Ru2Co2Cu3Al7 (P4mm), +2.4% biaxial strain in the (001) plane by AM05 → net spin moment 0.00 μB per atom
Ba2Fe3AgO6 (Fmmm) by r2SCAN → net spin moment 0.00 μB per atom